Computed values

With RPBE//r2SCAN+rVV10, we obtain for the reaction GeH2(g) + H* → GeH3* (insertion in a surface bond) at a surface Si atom on H-covered Si(111) (1.15 nm² cell) (remark: not checked against measurements) a binding energy of the reactant to the surface (negative if bound) of -0.35 eV and an E_rxn of the product vs. separated reactants of -1.65 eV.
With r2SCAN+rVV10, we obtain for the etch step (*O)2SiF(OH) + H2O(g) → (*O)SiF(OH)2 + *OH (H2O breaking the Si-O back bond) on OH-terminated α-quartz SiO2(0001) (9.7 geminal silanols/nm²) (simulation cell with a 1.44 nm² cross-section parallel to the surface) (remark: not checked against measurements) an adsorption energy E_ads prior to reaction, with negative values for exothermic adsorption of -0.57 eV, a reaction energy with the separated reactants as the zero of energy of -0.12 eV and a best-site reaction energy, ΔEr, with the separated reactants as the zero of energy of -0.21 eV.